First-principles data

DFT (r2SCAN) predicts that monoclinic O5TiZr4 [C2/m, monoclinic] has a mean distance from Ti to its 4 nearest neighbours of 2.203 Å and a mean distance from Zr to its 4 nearest neighbours of 2.219 Å.